Calculated properties

## ordered Sr₀.₅Ca₀.₅Bi₂O₄ (space group Cm, #8)
r2SCAN+D3(BJ) results
enthalpy of formation: -1.91 eV/atom

## MnCoZn2 (space group I4/mmm), at 3 GPa
SevenNet-l3i5 (machine-learned potential) results
remark: doubtful: it relaxed to a cell whose proportions differ from the given one's by over 8%
elastic constant C44: 91.69 GPa
Poisson's ratio from the Hill-averaged bulk and shear moduli: 0.358

## InSbSTe2 (space group Cm)
GGA-PBEsol results
V/N: 27.8 Å^3/atom

## CaCrF₆ (space group R-3, #148)
HSE results
remark: doubtful: it relaxed to a cell whose proportions differ from the given one's by over 8%
elastic constant C44: 20.49 GPa
maximum spin magnetic moment on a single atom: 1.730 μB
Poisson's ratio from the Hill-averaged bulk and shear moduli: -0.113
polycrystalline longitudinal elastic wave velocity vl: 3.225 km s⁻¹
polycrystalline shear wave velocity: 2.393 km s⁻¹
Debye temperature from elastic wave velocities: 301.6 K

## AlB₄N₅ (space group I-4m2, #119), under biaxial strain of -1.5% in the (100) plane, other dimensions fixed
HSE results
calculated bandgap energy: 4.58 eV

## Hf₂NbC₂N (space group Imm2, #44)
HSE results
enthalpy of formation: -1.19 eV/atom

## ordered Mg₀.₂₅Zn₀.₇₅S₀.₇₅Te₀.₂₅ (space group P3m1, #156), applied [0001]–[1-100] shear of +2.25%
PET-MAD-S 1.6+D3(BJ) (machine-learned potential) results
E(ε) − E(0): 0.767 meV/atom
stress in shear: 0.468 GPa

## LaY₃As₄ (space group Cmmm, #65)
TM results
average DOS within approximately ±0.2 eV of the Fermi level: 0.102 states/eV per atom

## CuMn2O4 (space group Fd-3m), spins parallel
GGA-PBEsol results
lattice constant a: 8.137 Å
theoretical density: 5.854 g/cm3
mean nearest-neighbour (NN) spacing: 1.935 Å
expt.: CuMn2O4 (Fd-3m): density 5270 kg/m³; CuMn2O4 (spinel, Fd-3m): a = 8.33 Å (298 K)

## NiCu (space group Pm-3m, #221), constrained to the IrCu lattice
MS-B86bl results
average DOS within approximately ±0.2 eV of the Fermi level: 1.034 states/eV per atom
⟨vF⟩: 3.276 10⁵ m/s
spin polarization near the Fermi level: -59.38 %
maximum spin magnetic moment on a single atom: 0.517 μB

## Fe₅PtCoNi₃ (space group P4mm, #99), ε_biax = +1.6% in the (001) plane
MGGAC results
calculated bandgap energy: 0.00 eV

## Ta₂Mo₉ (space group C2/m, #12), applied [001]–[010] shear of +0.75%
r²SCAN results
mean nearest-neighbour (NN) spacing: 2.722 Å
shortest Ta–neighbor distance in the first coordination shell: 2.769 Å
maximum first-shell Ta–neighbour separation r_max: 2.790 Å